DFT results

When a Rh$_{Si}$ center in thortveitite-type yttrium pyrosilicate (1 of 6 replaced) is calculated with B1WC, the calculated largest eigenvalue gap in the neighborhood of the Fermi level is 2.305 eV, the calculated energy gap between occupied and unoccupied states is 2.305 eV, the total magnetization of the cell is 1 μ_B and the maximum site-projected spin moment is 0.577 μ_B.

When a 2D form of ordered In$_{0.5}$Al$_{0.5}$Cl$_3$ is calculated with HSE06, the calculated largest eigenvalue gap in the neighborhood of the Fermi level is 5.399 eV and the calculated energy gap between occupied and unoccupied states is 5.399 eV.

When a V$_{Al}^{0}$ center (site 2 of 2) in ordered Sc$_{0.4}$In$_{0.2}$Al$_{0.4}$N in Imm2 (periodic cell with 50 atoms) is calculated with PBEsol (remark: doubtful: the moment doesn't fit the electron count, so bands are partly filled on this k-mesh), the calculated largest eigenvalue gap in the neighborhood of the Fermi level is 1.402 eV and the calculated energy gap between occupied and unoccupied states is 0.000 eV.

We ran TASK on Sc$_3$In$_2$AlN$_6$ in Pmm2 and found that its calculated largest eigenvalue gap in the neighborhood of the Fermi level is 2.171 eV and its calculated energy gap between occupied and unoccupied states is 2.171 eV.

When MgPb$_6$S$_7$ in P$\bar{1}$ is calculated with LMBJ, the calculated largest eigenvalue gap in the neighborhood of the Fermi level is 1.464 eV and the calculated energy gap between occupied and unoccupied states is 1.464 eV.

We ran HISS on an O$_{i}^{0}$ center in NaBaGaF$_6$ in P312 (periodic cell with 27 atoms) and found that its calculated largest eigenvalue gap in the neighborhood of the Fermi level is 7.983 eV and its calculated energy gap between occupied and unoccupied states is 7.983 eV.

When a neutral B-on-Al antisite in GaAlBN3 in Cc (36-atom cell) is calculated with LDA, the calculated largest eigenvalue gap in the neighborhood of the Fermi level is 3.779 eV and the calculated energy gap between occupied and unoccupied states is 3.779 eV.

When a V$_{B}^{0}$ center in α-CaB$_2$H$_8$ in Fddd (periodic cell with 44 atoms) is calculated with HSE06, the calculated largest eigenvalue gap in the neighborhood of the Fermi level is 4.981 eV, the calculated energy gap between occupied and unoccupied states is 1.013 eV, the total magnetization of the cell is 1 μ_B and the maximum site-projected spin moment is 0.065 μ_B.

We ran HSE06+D3(BJ) on a Te$_{O}$ center in HgO (mercury(II) oxide) in P3$_2$21 (1 of 12 replaced) and found that its calculated largest eigenvalue gap in the neighborhood of the Fermi level is 1.851 eV and its calculated energy gap between occupied and unoccupied states is 1.851 eV. In the lab, undoped HgO (Pnma) shows a band gap of 2.21 eV (300 K).

When TeO$_2$ (tellurium dioxide) in P2$_1$2$_1$2$_1$ is calculated with RS-DDH, the calculated largest eigenvalue gap in the neighborhood of the Fermi level is 4.642 eV and the calculated energy gap between occupied and unoccupied states is 4.642 eV. Experimentally, TeO2 (amorphous) has an optical gap of 3.44 eV.

We ran HSE06 on a V$_{Sb}^{0}$ center (site 4 of 8) in ordered Ga$_{0.125}$Al$_{0.875}$Sb in Cm (periodic cell with 32 atoms) and found that its calculated largest eigenvalue gap in the neighborhood of the Fermi level is 0.302 eV and its calculated energy gap between occupied and unoccupied states is 0.000 eV.

We ran GW (G0W0 from r2SCAN) on a Se$_{Zn}$ center in zinc aluminate spinel (x_Se = 12.5%) and found that its calculated largest eigenvalue gap in the neighborhood of the Fermi level is 4.613 eV and its calculated energy gap between occupied and unoccupied states is 4.613 eV.

We ran r2SCAN on In substituting for Tl (site 2 of 2) in SrTl2SnCl6 in R3 (1 in 8) and found that its calculated largest eigenvalue gap in the neighborhood of the Fermi level is 3.563 eV and its calculated energy gap between occupied and unoccupied states is 3.563 eV.

We ran HSE06 on a W$_{As}$ center in Ge$_2$As$_2$Te$_5$ in P$\bar{3}$m1 (1 of 8 replaced) and found that its calculated largest eigenvalue gap in the neighborhood of the Fermi level is 0.322 eV, its calculated energy gap between occupied and unoccupied states is 0.322 eV, its total magnetization of the cell is 3 μ_B and its maximum site-projected spin moment is 2.009 μ_B.

We ran HSE06 on a Se$_{Cl}$ center in BaVO$_3$Cl in Pnma (1 of 8 replaced) and found that its calculated largest eigenvalue gap in the neighborhood of the Fermi level is 1.810 eV, its calculated energy gap between occupied and unoccupied states is 1.810 eV, its total magnetization of the cell is 1 μ_B and its maximum site-projected spin moment is 0.715 μ_B.

We ran DD-RSH-CAM on a neutral O vacancy (site 1 of 7) in Sr2V2O7 in P-1 (44-atom cell) and found that its calculated largest eigenvalue gap in the neighborhood of the Fermi level is 5.053 eV, its calculated energy gap between occupied and unoccupied states is 5.053 eV, its total magnetization of the cell is 2 μ_B and its maximum site-projected spin moment is 0.800 μ_B.